First-principles data

## chalcopyrite CdGeP2 (I-42d, tetragonal)
AFQMC on cohesion (with the RPA's size correction) results
E_coh (AFQMC): 3.197 eV atom⁻¹
correlation share of E_coh: 54 %

## MnFe3Ga (P21/m, monoclinic)
r2SCAN results
magnetization M: 2.22 Bohr magnetons per atom

## ZrCu2P2 (P-3m1, trigonal)
r2SCAN results
ρ_calc: 6.04 g/cm3
signed distance to the hull of all other phases (positive above): -79 meV per atom
cohesive energy: 4.83 eV atom⁻¹
D(E_F): 0.11 per eV per atom

## YNiAl5 (P4/mmm, tetragonal)
r2SCAN results
elastic shear modulus: 73 GPa
Young modulus: 175 GPa

## LaAsTe (Pnma, orthorhombic)
r2SCAN results
energy of the decomposition reaction yielding solid As: 0.22 eV per As atom
first-step mass loss due to As release: 14.6 %

## CaLa2CoO6 (R-3, rhombohedral)
r2SCAN+rVV10 results
atomic volume: 12.6 A^3/atom

## orthorhombic Ca2Ge
the RPA on formation and cohesion (on r2SCAN's orbitals) results
RPA formation energy: -0.64 eV atom⁻¹
cohesive energy in the random-phase approximation: 2.96 eV atom⁻¹

## Ruddlesden-Popper Sr3Mo2O7 (I4/mmm)
r2SCAN results
ρ_calc: 5.79 g/cm3
signed distance to the hull of all other phases (positive above): 0 meV per atom
cohesive energy: 5.75 eV atom⁻¹
D(E_F): 0.35 per eV per atom

## Ag8Se (I4/mmm, tetragonal)
r2SCAN results
ρ_calc: 9.76 g/cm3
signed distance to the hull of all other phases (positive above): 40 meV per atom
cohesive energy: 2.84 eV atom⁻¹
D(E_F): 0.22 per eV per atom

## CsPrZnTe3 (Cmcm, orthorhombic)
HSE06+D3 results
remark: 4f levels left out
calculated E_g: 1.86 eV
observed: band gap = 2.12 eV (orthorhombic, approximate)

## TiMn (Pm-3m, cubic)
r2SCAN results
elastic shear modulus: 55 GPa
Young modulus: 136 GPa

## CaPdSn (Pnma, orthorhombic)
r2SCAN results
bulk modulus B_0: 73 GPa